First-principles data

diffusion of the pair of substitutional Cl and a vacancy on N sites along the Σ3 (111)[1-10] symmetric tilt grain boundary in rock-salt TiN
functional: RPBE
remark: not checked against measurements
defect segregation energy with respect to bulk TiN (negative = bound): -0.42 eV